a-Al₂O₃/a-Si₃N₄ interface with a nearby nitrogen vacancy, distance to interface 2 = 3.1 Å, in a-Si₃N₄, Si coordination number 3 by DFT-HSE06 (remark: one site in one model; one charge is only metastable; the glass itself may hold the carrier; the carrier is trapped on other atoms nearby; not converged with the cell's size; this method missed its lab check) => vertical level above valence band of amorphous Si3N4 (charge +2 to +1) 1.20 eV, relaxation energy after the vertical transition (charge +2 to +1) 1.26 eV, mass-weighted displacement ΔQ between the charge states (+2/+1) 2.1 amu^½ Å